CsCrSO6 (P312), spins up-up-down by LDA => maximum local spin moment 0.857 μB, energy relative to the ferromagnetically initialized state -8.042 meV per Cr atom